Simulation summary

crystal	symmetry	system	method	remark	result	lab value
PbI2	P6_3/mmc, hexagonal	carriers: holes	PBEsol, with the gap widened to HSE06's	-	electronic permittivity with the gap widened to HSE06's 5.4; static permittivity with the gap widened to HSE06's 11.3	-
CsIBr2	R-3m, rhombohedral	-	rev-vdW-DF2	-	formation energy -1.02 eV per atom	-
CaZn2	P6/mmm, hexagonal	-	r²SCAN	-	lowest plasma frequency of any direction 6.29 eV; highest plasma frequency of any direction 6.52 eV; root-mean-square Fermi velocity 7.26 10⁵ m/s; resistivity times mean free path 9.3 10⁻¹⁶ Ω m²; resistivity times mean free path, along the best axis 8.8 10⁻¹⁶ Ω m²; resistivity times mean free path, along the worst axis 10.6 10⁻¹⁶ Ω m²	-
MgF2	I4/m	-	r²SCAN	-	formation energy -3.77 eV per atom	MgF2 (sellaite, P42/mnm): formation enthalpy = -1124.2 kJ/mol (298.15 K)
Ba2N	P-31m, trigonal	-	r²SCAN	-	net magnetic moment 0.11 μB per atom	-
As2Te2S	R-3m	temperature: 600, doping: 20	a constant relaxation time in r2SCAN with spin-orbit coupling	-	Seebeck coefficient with 10²⁰ electrons per cm³ at 600 K from the bands alone -152 μV/K; Seebeck coefficient with 10²⁰ holes per cm³ at 600 K from the bands alone 235 μV/K	-
EuS2	I4/mcm, tetragonal	-	r²SCAN	the magnetic order is undecided	largest atomic moment 6.80 μB; magnetisation 1.21 T; size of the spin polarisation at Fermi level 100 %; lead of parallel spins over the best other order 3 meV per magnetic atom	-
MgZr6CdAl2	Cmmm, orthorhombic	-	r²SCAN	-	formation energy -0.26 eV per atom	-